trigonal Ga3Al3As5Sb (space group #156), neutral Al interstitial, 36-atom cell, from the pure elements by PBE (remark: doubtful) -> defect formation enthalpy ΔH_f 2.15 eV
Zr2CN (space group R-3m), neutral N vacancy, 28-atom cell, from the pure elements by PBE (remark: doubtful: it includes the strain energy of another functional's geometry) -> defect formation enthalpy ΔH_f 2.86 eV
triclinic Hf2Ti5N7 (space group #2), neutral N vacancy (site 4 of 4), 28-atom cell, from the pure elements by r²SCAN -> defect formation enthalpy ΔH_f 3.35 eV
tetragonal Cu2TlTe2 (space group #139), neutral Cu vacancy, 25-atom cell, from the pure elements by PET-OMAD-S (machine-learned potential) -> defect formation enthalpy ΔH_f 0.54 eV
rhombohedral C (space group #166), neutral Li interstitial defect, 36-atom cell, from the pure elements by PBE (remark: doubtful: it includes the strain energy of another functional's geometry) -> defect formation enthalpy ΔH_f -0.33 eV
hexagonal La2NiSi3 (space group #187), neutral H interstitial defect, 24-atom cell, from the pure elements by PET-OMat-S (machine-learned potential) -> defect formation enthalpy ΔH_f -0.42 eV
orthorhombic In2AlP2Sb (space group #44), neutral In-on-Al antisite, 30-atom cell, from the pure elements by AM05 (remark: doubtful: it includes the strain energy of another functional's geometry) -> defect formation enthalpy ΔH_f 0.25 eV
Sn2GeSiO8 (space group Cmm2), neutral Sn vacancy (site 1 of 2), 24-atom cell, from the pure elements by PBEsol -> defect formation enthalpy ΔH_f 10.94 eV
orthorhombic perovskite KNbO3, neutral Nb vacancy, 30-atom cell, from the pure elements by PBEsol (remark: doubtful: it relaxed to a cell whose proportions differ from the given one's by over 8%) -> defect formation enthalpy ΔH_f 13.26 eV
tetragonal MnS (space group #119), neutral C interstitial defect, under +2% of biaxial strain in the (001) plane, 32-atom cell, Mn-rich by PBE -> defect formation enthalpy ΔH_f 3.79 eV
monoclinic Al5InN6 (space group #10), neutral Al vacancy (site 2 of 3), 24-atom cell, from the pure elements by PBE (remark: doubtful: it includes the strain energy of another functional's geometry) -> defect formation enthalpy ΔH_f 6.82 eV
cubic Ge3N4 (space group #220), neutral Ge interstitial, 28-atom cell, N-rich by PBE+D3 (remark: doubtful: it includes the strain energy of another functional's geometry) -> defect formation enthalpy ΔH_f 7.29 eV
trigonal Zn5C2Te (space group #157), neutral Zn vacancy (site 2 of 2), under -2% of biaxial strain in the (0001) plane (on the ordered crystal's own axes), 24-atom cell, from the pure elements by SevenNet-0 (machine-learned potential) -> defect formation enthalpy ΔH_f 1.34 eV
trigonal ordered SnS1.5Se0.5 (space group #156), neutral Se vacancy, 24-atom cell, from the pure elements by PET-MAD-S 1.6+D3(BJ) (machine-learned potential) -> defect formation enthalpy ΔH_f 1.73 eV
ThCr2Si2-type BaPd2As2, neutral B interstitial defect, 25-atom cell, from the pure elements by MACE-MPA-0 (machine-learned potential) -> defect formation enthalpy ΔH_f 1.68 eV
cubic K2TaNbO6 (space group #225), neutral K vacancy, 40-atom cell, from the pure elements by MACE-MPA-0 (machine-learned potential) -> defect formation enthalpy ΔH_f 3.28 eV
LiAlSe2 (space group R-3m), neutral Se vacancy, 28-atom cell, from the pure elements by LDA -> defect formation enthalpy ΔH_f 3.44 eV
TaNbAl6 (space group Cmmm), neutral Nb vacancy, under -0.75% of biaxial strain in the (010) plane ({001} on the underlying tetragonal axes), 32-atom cell, from the pure elements by PET-OMAD-S (machine-learned potential) -> defect formation enthalpy ΔH_f 2.35 eV
rhombohedral K4ZnAs2 (space group #166), neutral K interstitial, 28-atom cell, from the pure elements by PW91 (remark: doubtful: it includes the strain energy of another functional's geometry) -> defect formation enthalpy ΔH_f 0.65 eV
cubic Fe4Co3Pd (space group #229), neutral Co vacancy, 32-atom cell, from the pure elements by LDA -> defect formation enthalpy ΔH_f 1.63 eV
ZrTi3O8 (space group Pm), neutral O vacancy (site 2 of 8), 24-atom cell, from the pure elements by PBE (remark: doubtful: it includes the strain energy of another functional's geometry) -> defect formation enthalpy ΔH_f 6.09 eV
2H-AlP, neutral H interstitial defect, 36-atom cell, Al-rich by rev-vdW-DF2 (remark: doubtful: it includes the strain energy of another functional's geometry) -> defect formation enthalpy ΔH_f 2.12 eV
La2Ti2O7 pyrochlore, neutral Li interstitial defect, 44-atom cell, from the pure elements by PET-OMat-S (machine-learned potential) -> defect formation enthalpy ΔH_f -0.78 eV
hexagonal ZrMoS4 (space group #187), neutral S-on-Mo antisite, 24-atom cell, from the pure elements by PBE (remark: doubtful: it includes the strain energy of another functional's geometry) -> defect formation enthalpy ΔH_f 4.97 eV